Simulation summary

moskvinite-(Y) (KNa₂YSi₆O₁₅) | r2SCAN | bulk-to-shear modulus ratio 1.75 | longitudinal sound velocity vL 6.46 km s⁻¹ | transverse sound velocity 3.68 km s⁻¹ | average acoustic velocity 4.09 km s⁻¹ | TD 510 K | κL,min 1.3 W m⁻¹ K⁻¹
Cs1 S4 Si1 Tm1 (space group P2₁2₁2₁, No. 19) | r2SCAN+rVV10 | bulk-to-shear modulus ratio 1.92 | longitudinal sound velocity vL 3.48 km s⁻¹ | transverse sound velocity 1.93 km s⁻¹ | average acoustic velocity 2.15 km s⁻¹ | TD 216 K | κL,min 0.47 W m⁻¹ K⁻¹